Simulation summary

Calculations on a Ba₃NbP₃O(010) slab (Pnma) (outermost layer Ba, subsurface P, from the bulk band edges) with r2SCAN+rVV10 yield an ionization energy of 3.30 eV.
With DFT-r2SCAN, we obtain for a HgP₂(010) slab (Pna2₁) (outermost layer P, subsurface Hg, from the bulk band edges) an ionization energy of 5.16 eV.
Calculations on the (111) facet of sodium hexafluoroantimonate (NaSbF₆) (Fm3̄m) (outermost layer a half-occupied layer of Na, subsurface 3 F, from the bulk band edges) with DFT-r2SCAN yield an ionization energy of 10.57 eV.
With DFT-HSE06, we obtain for the (11-20) surface of HgGa4P4Se (R3m) (ending in HgGa4P4Se over HgGa4P4Se, from the bulk band edges) an ionization energy of 5.41 eV.
With r2SCAN+rVV10, we obtain for an AgInTeS(010) slab (Cc) (outermost layer Ag, subsurface InTeS, from the bulk band edges) an ionization energy of 5.48 eV.
With DFT-HSE06, we obtain for the (11-20) surface of Mg2ScTaO6 (R3) (ending in O over 2 O, from the bulk band edges) an ionization energy of 8.06 eV.
Calculations on a delafossite YCuO₂(011̄2) slab (R3̄m) (outermost layer O, subsurface YCu, from the bulk band edges) with DFT-HSE06 yield an ionization energy of 5.37 eV.
Calculations on a Sr₂DyCu₂GaO₇(411) slab (Ima2) (outermost layer O, subsurface O (out of Cu₂O₅) and Sr, from the bulk band edges) with DFT-r2SCAN (remark: 4f levels left out) yield an ionization energy of 4.53 eV.